Calculated properties

| Compound | Space group | Functional | net magnetic moment μ [μ_B/atom] |
|---|---|---|---|
| Ag2HgSiSeS3 | Cm | r²SCAN | 0.00 |